Simulation summary

Crystal, Space group, System, Theory, Remark, Specific surface energy [J/m^2], lab value
RuPd2NiGe2, P-4m2, "(001) surface, 19.5 Å film", DFT (PBEsol), doubtful: it includes the strain energy of another functional's geometry, 1.4, -
titanium monosilicide, Cmmm, "(010) surface, 8.3 Å film", revPBE, -, 1.1, -
MgCd2S3, Pmn21, "(100) surface, 4.1 Å film", PET-MAD-S 1.6 (machine-learned potential), -, 0.4, -
niobium disulfide, P4₂/mnm, "(001) surface, 6.6 Å film", SevenNet-l3i5 (machine-learned potential), -, 0.7, -
ZrCoNiSi₂, I-4m2, "(100) surface, 5.6 Å film", DFT-LDA, doubtful: it includes the strain energy of another functional's geometry, 2.8, -
HgMg₃S₂Se₂, P3m1, "(11-20) surface, 10.4 Å film", MACE-MPA-0 (machine-learned potential), -, 0.4, -
V₂CB, P4/mmm, "(110) surface, 4.2 Å film", DFT-LDA, doubtful: it includes the strain energy of another functional's geometry, 2.3, -
Ir₃Pt, Pmmn, "(010) surface, 7.7 Å film", DFT (PBEsol), -, 3.0, -
B4 magnesium oxide, -, "(10-10) surface, 11.4 Å film", SevenNet-l3i5 (machine-learned potential), -, 1.2, "MgO (Fm-3m): surface energy 1.2 J/m² (single crystal, solid-vapour)"
copper, -, "(001) surface, 5.3 Å film", EAM (force field), -, 1.3, Cu (Fm-3m): mean surface energy 1.65 J/m² (solid-vapour)
wurtzite gallium phosphide, P6₃mc, "(11-20) surface, 5.8 Å film", DFT (PBEsol), -, 0.8, "GaP (zinc-blende, F-43m): surface energy 1.9 J/m² ((110) face)"
RhSn, P213, "(001) surface, 7.7 Å film", DFT (r2SCAN), -, 1.1, -
hcp lanthanum, P6₃/mmc, "(10-10) surface, 12.7 Å film", DFT-LDA, doubtful: it includes the strain energy of another functional's geometry, 0.9, -
TiW₄, C2/m, "(100) surface, 19.2 Å film", MACE-MPA-0 (machine-learned potential), -, 3.7, -
BiSbTe₃, Immm, "(100) surface, 4.6 Å film", MACE-MPA-0 (machine-learned potential), -, 0.2, -
palladium diphosphide, C2/c, "(001) surface, 9.9 Å film", DFT (PBEsol), -, 1.7, -
hcp Rh, P63/mmc, "(10-11) surface, 8.2 Å film", optB88-vdW, doubtful: it includes the strain energy of another functional's geometry, 2.3, -
GaAlNAs, P3m1, "(11-20) surface, 7.1 Å film", DFT-LDA, doubtful: it includes the strain energy of another functional's geometry, 0.3, -
LaSbTe, P4/nmm, "(100) surface, 8.7 Å film", DFT-LDA, doubtful: it includes the strain energy of another functional's geometry, 0.9, -
B2 PdAl, -, "(110) surface, 12.9 Å film", optB88-vdW, doubtful: it includes the strain energy of another functional's geometry, 1.3, -
Ni₃Sn₄, C2/m, "(001) surface, 9.9 Å film", MACE-MPA-0 (machine-learned potential), -, 0.8, -
ZnSiPAs, Cc, "(010) surface, 3.9 Å film", PET-OMat-S (machine-learned potential), -, 0.6, -
zinc-blende copper(I) chloride, -, "(110) surface, 3.8 Å film", PET-OMAD-S (machine-learned potential), -, 0.1, -
NaScHgCd, P4mm, "(110) surface, 9.8 Å film", revPBE, doubtful: it includes the strain energy of another functional's geometry, 0.8, -